First-principles data

When gaseous La(vinyl)Cl2 (name: dichloro(vinyl)lanthanum) is calculated with binary-encounter-Bethe (BEB) theory on Hartree-Fock orbitals with an ωB97M-V threshold (remark: not checked against measurements; Hartree-Fock's electronic state may differ from DFT's), the k_ion (Maxwellian electrons, kBT = 2 eV) is 4.5e-16 m³/s, the k_ion (Maxwellian electrons, kBT = 3 eV) is 3.8e-15 m³/s, the k_ion (Maxwellian electrons, kBT = 5 eV) is 2.4e-14 m³/s and the k_ion (Maxwellian electrons, kBT = 10 eV) is 1.2e-13 m³/s.
When gaseous AlClBr2 (name: dibromochloroaluminium) is calculated with binary-encounter-Bethe (BEB) theory on Hartree-Fock orbitals with an ωB97M-V threshold (remark: not checked against measurements), the k_ion (Maxwellian electrons, kBT = 2 eV) is 2.5e-16 m³/s, the k_ion (Maxwellian electrons, kBT = 3 eV) is 2.5e-15 m³/s, the k_ion (Maxwellian electrons, kBT = 5 eV) is 1.8e-14 m³/s and the k_ion (Maxwellian electrons, kBT = 10 eV) is 9.6e-14 m³/s.
We ran binary-encounter-Bethe (BEB) theory on Hartree-Fock orbitals with an ωB97M-V threshold on gaseous Mo(CO)4(NMe3) (name: tetracarbonyl(trimethylamine)molybdenum) (remark: not checked against measurements; Hartree-Fock's electronic state may differ from DFT's) and found that its k_ion (Maxwellian electrons, kBT = 2 eV) is 1.6e-15 m³/s, its k_ion (Maxwellian electrons, kBT = 3 eV) is 7.9e-15 m³/s, its k_ion (Maxwellian electrons, kBT = 5 eV) is 3.8e-14 m³/s and its k_ion (Maxwellian electrons, kBT = 10 eV) is 1.7e-13 m³/s.
When gaseous MgI (name: magnesium monoiodide) is calculated with binary-encounter-Bethe (BEB) theory on Hartree-Fock orbitals with an ωB97M-V threshold (remark: not checked against measurements), the k_ion (Maxwellian electrons, kBT = 2 eV) is 1.2e-15 m³/s, the k_ion (Maxwellian electrons, kBT = 3 eV) is 6.5e-15 m³/s, the k_ion (Maxwellian electrons, kBT = 5 eV) is 2.9e-14 m³/s and the k_ion (Maxwellian electrons, kBT = 10 eV) is 1e-13 m³/s.
When gaseous IrH3 (name: iridium trihydride) is calculated with binary-encounter-Bethe (BEB) theory on Hartree-Fock orbitals with an ωB97M-V threshold (remark: not checked against measurements; its ionization threshold is unsure; Hartree-Fock's electronic state may differ from DFT's; may be too high, from the shift of the highest orbital), the k_ion (Maxwellian electrons, kBT = 2 eV) is 5.5e-16 m³/s, the k_ion (Maxwellian electrons, kBT = 3 eV) is 3.6e-15 m³/s, the k_ion (Maxwellian electrons, kBT = 5 eV) is 1.9e-14 m³/s and the k_ion (Maxwellian electrons, kBT = 10 eV) is 7.9e-14 m³/s.
When gaseous MoClBr3 (name: tribromochloromolybdenum) is calculated with binary-encounter-Bethe (BEB) theory on Hartree-Fock orbitals with an ωB97M-V threshold (remark: not checked against measurements; Hartree-Fock's electronic state may differ from DFT's), the k_ion (Maxwellian electrons, kBT = 2 eV) is 4.9e-16 m³/s, the k_ion (Maxwellian electrons, kBT = 3 eV) is 4e-15 m³/s, the k_ion (Maxwellian electrons, kBT = 5 eV) is 2.6e-14 m³/s and the k_ion (Maxwellian electrons, kBT = 10 eV) is 1.4e-13 m³/s.
When gaseous MoOI2 (name: diiodooxomolybdenum) is calculated with binary-encounter-Bethe (BEB) theory on Hartree-Fock orbitals with an ωB97M-V threshold (remark: not checked against measurements; its ionization threshold is unsure; Hartree-Fock's electronic state may differ from DFT's), the k_ion (Maxwellian electrons, kBT = 2 eV) is 6e-16 m³/s, the k_ion (Maxwellian electrons, kBT = 3 eV) is 4.6e-15 m³/s, the k_ion (Maxwellian electrons, kBT = 5 eV) is 2.7e-14 m³/s and the k_ion (Maxwellian electrons, kBT = 10 eV) is 1.2e-13 m³/s.
We ran binary-encounter-Bethe (BEB) theory on Hartree-Fock orbitals with an ωB97M-V threshold on gaseous Co(SiCl3)(CO)4 (name: tetracarbonyl(trichlorosilyl)cobalt) (remark: not checked against measurements; its ionization threshold is unsure; Hartree-Fock's electronic state may differ from DFT's) and found that its k_ion (Maxwellian electrons, kBT = 2 eV) is 3.7e-16 m³/s, its k_ion (Maxwellian electrons, kBT = 3 eV) is 3.1e-15 m³/s, its k_ion (Maxwellian electrons, kBT = 5 eV) is 2.2e-14 m³/s and its k_ion (Maxwellian electrons, kBT = 10 eV) is 1.3e-13 m³/s.
We ran binary-encounter-Bethe (BEB) theory on Hartree-Fock orbitals with an ωB97M-V threshold on gaseous HfBr(NMe2) (name: bromo(dimethylamido)hafnium) (remark: not checked against measurements; Hartree-Fock's electronic state may differ from DFT's; the spin-orbit correction may lower a closed shell slightly too much) and found that its k_ion (Maxwellian electrons, kBT = 2 eV) is 1.6e-15 m³/s, its k_ion (Maxwellian electrons, kBT = 3 eV) is 8.1e-15 m³/s, its k_ion (Maxwellian electrons, kBT = 5 eV) is 3.6e-14 m³/s and its k_ion (Maxwellian electrons, kBT = 10 eV) is 1.5e-13 m³/s.
When gaseous c-C5F8 (name: octafluorocyclopentene) is calculated with binary-encounter-Bethe (BEB) theory on Hartree-Fock orbitals with an ωB97M-V threshold (remark: not checked against measurements), the k_ion (Maxwellian electrons, kBT = 2 eV) is 4.3e-17 m³/s, the k_ion (Maxwellian electrons, kBT = 3 eV) is 5.1e-16 m³/s, the k_ion (Maxwellian electrons, kBT = 5 eV) is 5.3e-15 m³/s and the k_ion (Maxwellian electrons, kBT = 10 eV) is 4.6e-14 m³/s.
We ran binary-encounter-Bethe (BEB) theory on Hartree-Fock orbitals with an ωB97M-V threshold on gaseous AlMe2(OAc) (name: (acetato)dimethylaluminium) (remark: not checked against measurements) and found that its k_ion (Maxwellian electrons, kBT = 2 eV) is 2.4e-16 m³/s, its k_ion (Maxwellian electrons, kBT = 3 eV) is 2.2e-15 m³/s, its k_ion (Maxwellian electrons, kBT = 5 eV) is 1.6e-14 m³/s and its k_ion (Maxwellian electrons, kBT = 10 eV) is 9.3e-14 m³/s.
When gaseous AsCl2(NEtMe) (name: dichloro(ethylmethylamino)arsine) is calculated with binary-encounter-Bethe (BEB) theory on Hartree-Fock orbitals with an ωB97M-V threshold (remark: not checked against measurements), the k_ion (Maxwellian electrons, kBT = 2 eV) is 4.2e-16 m³/s, the k_ion (Maxwellian electrons, kBT = 3 eV) is 3.5e-15 m³/s, the k_ion (Maxwellian electrons, kBT = 5 eV) is 2.4e-14 m³/s and the k_ion (Maxwellian electrons, kBT = 10 eV) is 1.3e-13 m³/s.
We ran binary-encounter-Bethe (BEB) theory on Hartree-Fock orbitals with an ωB97M-V threshold on gaseous NMe2 (name: dimethylaminyl radical) (remark: not checked against measurements; its ionization threshold is unsure) and found that its k_ion (Maxwellian electrons, kBT = 2 eV) is 1.2e-16 m³/s, its k_ion (Maxwellian electrons, kBT = 3 eV) is 1.1e-15 m³/s, its k_ion (Maxwellian electrons, kBT = 5 eV) is 7.8e-15 m³/s and its k_ion (Maxwellian electrons, kBT = 10 eV) is 4.5e-14 m³/s.
When gaseous SnCl4(NHMe2) (name: tetrachloro(dimethylamine)tin) is calculated with binary-encounter-Bethe (BEB) theory on Hartree-Fock orbitals with an ωB97M-V threshold (remark: not checked against measurements), the k_ion (Maxwellian electrons, kBT = 2 eV) is 3.6e-16 m³/s, the k_ion (Maxwellian electrons, kBT = 3 eV) is 3.6e-15 m³/s, the k_ion (Maxwellian electrons, kBT = 5 eV) is 2.7e-14 m³/s and the k_ion (Maxwellian electrons, kBT = 10 eV) is 1.5e-13 m³/s.
We ran binary-encounter-Bethe (BEB) theory on Hartree-Fock orbitals with an ωB97M-V threshold on gaseous InBr3(SMe2) (name: tribromo(dimethyl sulfide)indium) (remark: not checked against measurements) and found that its k_ion (Maxwellian electrons, kBT = 2 eV) is 7.5e-16 m³/s, its k_ion (Maxwellian electrons, kBT = 3 eV) is 6.1e-15 m³/s, its k_ion (Maxwellian electrons, kBT = 5 eV) is 3.8e-14 m³/s and its k_ion (Maxwellian electrons, kBT = 10 eV) is 1.9e-13 m³/s.
We ran binary-encounter-Bethe (BEB) theory on Hartree-Fock orbitals with an ωB97M-V threshold on gaseous CoCp(N2) (name: (cyclopentadienyl)(dinitrogen)cobalt) (remark: not checked against measurements; Hartree-Fock's electronic state may differ from DFT's) and found that its k_ion (Maxwellian electrons, kBT = 2 eV) is 1.1e-15 m³/s, its k_ion (Maxwellian electrons, kBT = 3 eV) is 5.5e-15 m³/s, its k_ion (Maxwellian electrons, kBT = 5 eV) is 2.6e-14 m³/s and its k_ion (Maxwellian electrons, kBT = 10 eV) is 1.2e-13 m³/s.
We ran binary-encounter-Bethe (BEB) theory on Hartree-Fock orbitals with an ωB97M-V threshold on gaseous TiF2Cl (name: chlorodifluorotitanium) (remark: not checked against measurements; Hartree-Fock's electronic state may differ from DFT's; may be too high, from the shift of the highest orbital) and found that its k_ion (Maxwellian electrons, kBT = 2 eV) is 3e-16 m³/s, its k_ion (Maxwellian electrons, kBT = 3 eV) is 2.2e-15 m³/s, its k_ion (Maxwellian electrons, kBT = 5 eV) is 1.3e-14 m³/s and its k_ion (Maxwellian electrons, kBT = 10 eV) is 6.1e-14 m³/s.
When gaseous In(MeCp) (name: (methylcyclopentadienyl)indium) is calculated with binary-encounter-Bethe (BEB) theory on Hartree-Fock orbitals with an ωB97M-V threshold (remark: not checked against measurements), the k_ion (Maxwellian electrons, kBT = 2 eV) is 1.3e-15 m³/s, the k_ion (Maxwellian electrons, kBT = 3 eV) is 7.1e-15 m³/s, the k_ion (Maxwellian electrons, kBT = 5 eV) is 3.4e-14 m³/s and the k_ion (Maxwellian electrons, kBT = 10 eV) is 1.4e-13 m³/s.
When gaseous ZnMe(NMe2) (name: (dimethylamido)(methyl)zinc) is calculated with binary-encounter-Bethe (BEB) theory on Hartree-Fock orbitals with an ωB97M-V threshold (remark: not checked against measurements), the k_ion (Maxwellian electrons, kBT = 2 eV) is 6.4e-16 m³/s, the k_ion (Maxwellian electrons, kBT = 3 eV) is 3.8e-15 m³/s, the k_ion (Maxwellian electrons, kBT = 5 eV) is 2e-14 m³/s and the k_ion (Maxwellian electrons, kBT = 10 eV) is 9.8e-14 m³/s.
When gaseous AsMe2(SMe) (name: (methanethiolato)dimethylarsine) is calculated with binary-encounter-Bethe (BEB) theory on Hartree-Fock orbitals with an ωB97M-V threshold (remark: not checked against measurements), the k_ion (Maxwellian electrons, kBT = 2 eV) is 7.6e-16 m³/s, the k_ion (Maxwellian electrons, kBT = 3 eV) is 5e-15 m³/s, the k_ion (Maxwellian electrons, kBT = 5 eV) is 2.8e-14 m³/s and the k_ion (Maxwellian electrons, kBT = 10 eV) is 1.3e-13 m³/s.
When gaseous BMe(NEt2) (name: (diethylamido)(methyl)boron) is calculated with binary-encounter-Bethe (BEB) theory on Hartree-Fock orbitals with an ωB97M-V threshold (remark: not checked against measurements), the k_ion (Maxwellian electrons, kBT = 2 eV) is 8.2e-16 m³/s, the k_ion (Maxwellian electrons, kBT = 3 eV) is 4.4e-15 m³/s, the k_ion (Maxwellian electrons, kBT = 5 eV) is 2.4e-14 m³/s and the k_ion (Maxwellian electrons, kBT = 10 eV) is 1.2e-13 m³/s.
When gaseous InCl3(py) (name: trichloro(pyridine)indium) is calculated with binary-encounter-Bethe (BEB) theory on Hartree-Fock orbitals with an ωB97M-V threshold (remark: not checked against measurements), the k_ion (Maxwellian electrons, kBT = 2 eV) is 3.9e-16 m³/s, the k_ion (Maxwellian electrons, kBT = 3 eV) is 3.8e-15 m³/s, the k_ion (Maxwellian electrons, kBT = 5 eV) is 2.8e-14 m³/s and the k_ion (Maxwellian electrons, kBT = 10 eV) is 1.5e-13 m³/s.
We ran binary-encounter-Bethe (BEB) theory on Hartree-Fock orbitals with an ωB97M-V threshold on gaseous GeF2(NH2)2 (name: diaminodifluorogermane) (remark: not checked against measurements) and found that its k_ion (Maxwellian electrons, kBT = 2 eV) is 8.4e-17 m³/s, its k_ion (Maxwellian electrons, kBT = 3 eV) is 8.6e-16 m³/s, its k_ion (Maxwellian electrons, kBT = 5 eV) is 7e-15 m³/s and its k_ion (Maxwellian electrons, kBT = 10 eV) is 4.6e-14 m³/s.
When gaseous NbO2 (name: niobium dioxide) is calculated with binary-encounter-Bethe (BEB) theory on Hartree-Fock orbitals with an ωB97M-V threshold (remark: not checked against measurements; Hartree-Fock's electronic state may differ from DFT's), the k_ion (Maxwellian electrons, kBT = 2 eV) is 3.4e-16 m³/s, the k_ion (Maxwellian electrons, kBT = 3 eV) is 2.1e-15 m³/s, the k_ion (Maxwellian electrons, kBT = 5 eV) is 1.1e-14 m³/s and the k_ion (Maxwellian electrons, kBT = 10 eV) is 5.3e-14 m³/s.